First-principles data

1. Au2 Nb3 Ti3 (R32): DFT-r2SCAN phonon-induced electrical resistivity parallel to the basal plane at 300 K 61.74 μΩ·cm, c-axis resistivity due to electron-phonon scattering at 300 K 65.76 μΩ·cm, electron-phonon mass enhancement parameter λ 0.317, electronic mean free path ℓ at 300 K 5.235 nm
2. N1 Sn1 Ti2 (R3m): DFT-r2SCAN phonon-induced electrical resistivity parallel to the basal plane at 300 K 16.99 μΩ·cm, c-axis resistivity due to electron-phonon scattering at 300 K 67.40 μΩ·cm, electron-phonon mass enhancement parameter λ 0.437, electronic mean free path ℓ at 300 K 6.104 nm
3. Ge1 Ir3 (I4/mcm): DFT-PBEsol phonon-induced electrical resistivity parallel to the basal plane at 300 K 84.34 μΩ·cm, c-axis resistivity due to electron-phonon scattering at 300 K 60.41 μΩ·cm, electron-phonon mass enhancement parameter λ 0.289, electronic mean free path ℓ at 300 K 4.015 nm
4. Ge1 Hf4 In1 N2 (P-6m2): DFT-r2SCAN phonon-induced electrical resistivity parallel to the basal plane at 300 K 26.20 μΩ·cm, c-axis resistivity due to electron-phonon scattering at 300 K 65.86 μΩ·cm, electron-phonon mass enhancement parameter λ 0.626, electronic mean free path ℓ at 300 K 4.893 nm
5. Al2 Ta1 Ti4 W3 (P4mm): DFT-r2SCAN phonon-induced electrical resistivity parallel to the basal plane at 300 K 27.15 μΩ·cm, c-axis resistivity due to electron-phonon scattering at 300 K 376.9 μΩ·cm, electron-phonon mass enhancement parameter λ 0.600, electronic mean free path ℓ at 300 K 3.306 nm
6. C6 Ta1 Ti5 (P-3m1): DFT-PBEsol phonon-induced electrical resistivity parallel to the basal plane at 300 K 20.14 μΩ·cm, c-axis resistivity due to electron-phonon scattering at 300 K 17.77 μΩ·cm, electron-phonon mass enhancement parameter λ 0.386, electronic mean free path ℓ at 300 K 8.598 nm
7. Ba1 Mg1 Pd2 Zn1 (I-4m2): DFT-r2SCAN phonon-induced electrical resistivity parallel to the basal plane at 300 K 11.48 μΩ·cm, c-axis resistivity due to electron-phonon scattering at 300 K 27.02 μΩ·cm, electron-phonon mass enhancement parameter λ 0.204, electronic mean free path ℓ at 300 K 16.25 nm
8. B1 Pd1 (P4/nmm): DFT-PBEsol phonon-induced electrical resistivity parallel to the basal plane at 300 K 9.983 μΩ·cm, c-axis resistivity due to electron-phonon scattering at 300 K 16.35 μΩ·cm, electron-phonon mass enhancement parameter λ 0.460, electronic mean free path ℓ at 300 K 11.00 nm
9. Au (gold), uniaxial [001] strain of -3%: DFT-PBEsol (remark: doubtful: the k-mesh, or the interpolation on it, may be too coarse) phonon-induced electrical resistivity parallel to the basal plane at 300 K 2.397 μΩ·cm, c-axis resistivity due to electron-phonon scattering at 300 K 2.366 μΩ·cm, electron-phonon mass enhancement parameter λ 0.168, electronic mean free path ℓ at 300 K 36.44 nm [observed: unstrained Au (Fm-3m): resistivity = 2.3 μΩ cm (298 K), resistivity = 2.19 μΩ cm (293 K), electron–phonon coupling constant = 0.13 (femtosecond pump-probe reflectivity)]
10. Hf1 In1 Sc2 (P4/mmm): DFT-r2SCAN phonon-induced electrical resistivity parallel to the basal plane at 300 K 34.65 μΩ·cm, c-axis resistivity due to electron-phonon scattering at 300 K 79.74 μΩ·cm, electron-phonon mass enhancement parameter λ 0.497, electronic mean free path ℓ at 300 K 3.638 nm
11. La1 Sr4 (R-3m): DFT-PBEsol (remark: doubtful) phonon-induced electrical resistivity parallel to the basal plane at 300 K 69.28 μΩ·cm, c-axis resistivity due to electron-phonon scattering at 300 K 130.1 μΩ·cm, electron-phonon mass enhancement parameter λ 0.246, electronic mean free path ℓ at 300 K 5.842 nm
12. MoN (molybdenum mononitride) (P6_3/mmc), external pressure of 1.5 GPa: DFT-r2SCAN phonon-induced electrical resistivity parallel to the basal plane at 300 K 13.32 μΩ·cm, c-axis resistivity due to electron-phonon scattering at 300 K 55.72 μΩ·cm, electron-phonon mass enhancement parameter λ 0.726, electronic mean free path ℓ at 300 K 4.690 nm
13. Ag1 Ru2 Ta1 (I-4m2): DFT-PBEsol (remark: doubtful) phonon-induced electrical resistivity parallel to the basal plane at 300 K 92.75 μΩ·cm, c-axis resistivity due to electron-phonon scattering at 300 K 126.9 μΩ·cm, electron-phonon mass enhancement parameter λ 1.385, electronic mean free path ℓ at 300 K 1.336 nm
14. Co1 Ni1 P4 W2 (P-3m1): DFT-r2SCAN phonon-induced electrical resistivity parallel to the basal plane at 300 K 32.83 μΩ·cm, c-axis resistivity due to electron-phonon scattering at 300 K 36.04 μΩ·cm, electron-phonon mass enhancement parameter λ 0.364, electronic mean free path ℓ at 300 K 6.639 nm
15. TaPt2Ni (I-4m2): DFT-r2SCAN phonon-induced electrical resistivity parallel to the basal plane at 300 K 12.49 μΩ·cm, c-axis resistivity due to electron-phonon scattering at 300 K 10.46 μΩ·cm, electron-phonon mass enhancement parameter λ 0.192, electronic mean free path ℓ at 300 K 14.01 nm
16. Ba1 Pt1 Si1 Zn2 (I4mm), fixed BaPtZn2Ge cell: DFT-r2SCAN phonon-induced electrical resistivity parallel to the basal plane at 300 K 33.41 μΩ·cm, c-axis resistivity due to electron-phonon scattering at 300 K 18.21 μΩ·cm, electron-phonon mass enhancement parameter λ 0.422, electronic mean free path ℓ at 300 K 8.367 nm
17. Al2 Ba1 Pt1 Si1 (I4mm), fixed BaMg2PtSi cell: DFT-PBEsol phonon-induced electrical resistivity parallel to the basal plane at 300 K 28.01 μΩ·cm, c-axis resistivity due to electron-phonon scattering at 300 K 45.58 μΩ·cm, electron-phonon mass enhancement parameter λ 0.579, electronic mean free path ℓ at 300 K 5.313 nm
18. As2 Ge2 Hf1 Zr1 (P4mm): DFT-r2SCAN phonon-induced electrical resistivity parallel to the basal plane at 300 K 14.90 μΩ·cm, c-axis resistivity due to electron-phonon scattering at 300 K 91.06 μΩ·cm, electron-phonon mass enhancement parameter λ 0.500, electronic mean free path ℓ at 300 K 8.375 nm
19. CoAuSn4 (P4/mmm): DFT-r2SCAN phonon-induced electrical resistivity parallel to the basal plane at 300 K 18.96 μΩ·cm, c-axis resistivity due to electron-phonon scattering at 300 K 17.96 μΩ·cm, electron-phonon mass enhancement parameter λ 0.348, electronic mean free path ℓ at 300 K 9.055 nm
20. Hf1 In1 N1 V1 (P-3m1), fixed HfTiInN cell: DFT-PBEsol phonon-induced electrical resistivity parallel to the basal plane at 300 K 49.09 μΩ·cm, c-axis resistivity due to electron-phonon scattering at 300 K 201.1 μΩ·cm, electron-phonon mass enhancement parameter λ 0.688, electronic mean free path ℓ at 300 K 4.193 nm
21. Ag1 Ru1 Ti1 Y1 (P4mm), fixed YScRuAg cell: DFT-r2SCAN phonon-induced electrical resistivity parallel to the basal plane at 300 K 50.95 μΩ·cm, c-axis resistivity due to electron-phonon scattering at 300 K 47.31 μΩ·cm, electron-phonon mass enhancement parameter λ 0.531, electronic mean free path ℓ at 300 K 3.165 nm
22. Hf1 Zn1 (P4/mmm), fixed TiZn cell: DFT-r2SCAN phonon-induced electrical resistivity parallel to the basal plane at 300 K 12.05 μΩ·cm, c-axis resistivity due to electron-phonon scattering at 300 K 19.92 μΩ·cm, electron-phonon mass enhancement parameter λ 0.473, electronic mean free path ℓ at 300 K 6.709 nm
23. As1 Ga1 Hf4 N2 (P-6m2): DFT-r2SCAN phonon-induced electrical resistivity parallel to the basal plane at 300 K 38.92 μΩ·cm, c-axis resistivity due to electron-phonon scattering at 300 K 80.62 μΩ·cm, electron-phonon mass enhancement parameter λ 0.592, electronic mean free path ℓ at 300 K 4.708 nm
24. Ag1 Mg1 Si2 Sr1 (I-4m2): DFT-r2SCAN phonon-induced electrical resistivity parallel to the basal plane at 300 K 10.21 μΩ·cm, c-axis resistivity due to electron-phonon scattering at 300 K 11.32 μΩ·cm, electron-phonon mass enhancement parameter λ 0.176, electronic mean free path ℓ at 300 K 22.05 nm